Computed values

| Formula | Symmetry | System | Method | Volume per atom [Å³ per atom] |
|---|---|---|---|---|
| LaY2Au2Zn | I4mm | - | r2SCAN+SOC | 24 |
| W4S5Se3 | P3m1, trigonal | at p = 1 GPa | CHGNet 0.3.0+D3(BJ) (machine-learned potential) | 18 |
| GaAl2BAs4 | P3m1, trigonal | - | PET-OMAD-S (machine-learned potential) | 21 |
| Y6Mg2AlIn3 | I4mm, tetragonal | - | PBEsol | 25 |